Calculated properties

SrMnZr2N4 [Cmcm, orthorhombic] | r2SCAN | enthalpy of formation: -1.4 eV/atom
Mg5ZnIn [P4/mmm, tetragonal] | r2SCAN | enthalpy of formation: 0.0 eV/atom